Computed values

* Ag2BeCl6 (C222): r²SCAN+rVV10 ΔE_f -0.9 eV per atom
* BaZrN2 (#129): r²SCAN+rVV10 ΔE_f -1.6 eV per atom